DFT results

crystal; symmetry; theory; bulk modulus [GPa]
Mg5In2Ga; I4/mcm; LDA; 47
PbGe2O6; P321; r2SCAN; 202
Heusler MgNi2Sn; -; r2SCAN; 129
SrZn2Sb2; P-3m1; r2SCAN; 48